crystal  symmetry  case  functional  remark  close anti-site pair energy [eV]
Fe₂AlSi  P4/mmm, No. 123  Al and Si on each other's sites, charge: 0  r²SCAN  -  0.11
PbFCl-type LaOCl  -  Cl and O on each other's sites, charge: 0  r²SCAN  -  4.46
AgMgVO₄  Pnma, No. 62  Ag and Mg on each other's sites, charge: 0  r²SCAN  -  0.65
CaGa  Cmcm, No. 63  Ca and Ga on each other's sites, charge: 0  r²SCAN  -  2.29
sudovikovite (PtSe₂)  -  Pt and Se on each other's sites, charge: 0  r²SCAN+rVV10  -  2.73
Ge(TeO₃)₂  P2₁/c, No. 14  Ge and Te on each other's sites, charge: 0  r²SCAN  -  3.67
Föppl-structure Li₂O₂  -  Li and O on each other's sites, charge: 0  r²SCAN  ends as another defect, in which an exchanged atom lies far from the site that it was given  3.67
MgAuGa  P6̄2m, No. 189  Au and Ga on each other's sites, charge: 0  r²SCAN  -  0.60
cuspidine-type La₄Ga₂O₉  -  Ga and La on each other's sites, charge: 0  r²SCAN  -  3.15
CaTi₂O₄  Cmcm, No. 63  Ca and Ti on each other's sites, charge: 0  r²SCAN+U  -  1.89
Sn3Ge  P-4m2  Ge and Sn on each other's sites, charge: 0  r²SCAN  -  -0.14
PtP₂O₇  P2₁/c, No. 14  O and P on each other's sites, charge: 0  r²SCAN  ends as another defect, in which an exchanged atom lies far from the site that it was given  9.38
NbZn₁₆  Cmcm, No. 63  Nb and Zn on each other's sites, charge: 0  r²SCAN  -  2.41
CaFe2O4-type BaLa₂O₄  -  Ba and La on each other's sites, charge: 0  r²SCAN  -  1.07
Y₅Si₂Bi  I4/mcm, No. 140  Bi and Si on each other's sites, charge: 0  r²SCAN  -  0.91
ordered Cd₀.₂₅Zn₀.₇₅Se  P4̄m2, No. 115  Cd and Zn on each other's sites, charge: 0  r²SCAN+rVV10  -  0.01
EuMgSi  Pnma, No. 62  Eu and Mg on each other's sites, charge: 0  r²SCAN  -  1.35
Pb₂O₃  P2₁/c, No. 14  O and Pb on each other's sites, charge: 0  r²SCAN  ends as another defect, in which an exchanged atom lies far from the site that it was given  6.45
Fe₅B₂P  I4/mcm, No. 140  B and Fe on each other's sites, charge: 0  r²SCAN  -  3.44
Cu₂HgSnS₄  I4̄2m, No. 121  Cu and Hg on each other's sites, charge: 0  r²SCAN  -  0.22
MoAl₅  P6₃22, No. 182  Al and Mo on each other's sites, charge: 0  r²SCAN  -  2.25
Fe₇Ni  Im3̄m, No. 229  Fe and Ni on each other's sites, charge: 0  r²SCAN  -  0.02
Zn2TeSe  P3m1  Te and Zn on each other's sites, charge: 0  r²SCAN+rVV10  -  4.55
Zr5Ge4  P41212  Ge and Zr on each other's sites, charge: 0  r²SCAN  -  4.71
B2 ScRh  Pm3̄m, No. 221  Rh and Sc on each other's sites, charge: 0  r²SCAN  -  4.06
Sc₂Cr₄Si₅  Ibam, No. 72  Cr and Sc on each other's sites, charge: 0  r²SCAN  -  1.54
orthorhombic LaYO₃  -  La and Y on each other's sites, charge: 0  r²SCAN  -  0.98
W7Mo  Im-3m  Mo and W on each other's sites, charge: 0  r²SCAN  -  0.00
Cr4AlB6  Cmmm  Al and Cr on each other's sites, charge: 0  r²SCAN  -  1.79
ScNiGa₂  Cmcm, No. 63  Ga and Ni on each other's sites, charge: 0  r²SCAN  -  1.24
Mn₂₃C₆  Fm3̄m, No. 225  C and Mn on each other's sites, charge: 0  r²SCAN  ends as another defect, in which an exchanged atom lies far from the site that it was given  4.01
ZrIr3B4  P63/m  B and Ir on each other's sites, charge: 0  r²SCAN  -  1.25